| Compound | Space group | Functional | Density of states within about 0.2 eV of the Fermi level [states/eV per atom] | Mean Fermi velocity [10⁵ m/s] |
|---|---|---|---|---|
| PdSi2 | Fm-3m | WC | 0.318 | 7.774 |